C3≡Si• dangling bond near the Al<sub>2</sub>O<sub>3</sub>/4H-SiC(0001) interface, 0.8 Å into the 4H-SiC from interface 1, the Si face, (0001), of 4H-SiC against Al2O3, total charge 0, reaction: Si• + NH3 → Si-NH2 + H by RPBE (remark: one path at one site in one model; an end point may not be fully relaxed; more than one step, with one saddle converged; not checked against measurements) => transition-state energy relative to the isolated neutral dangling bond and gas-phase NH<sub>3</sub> 1.61 eV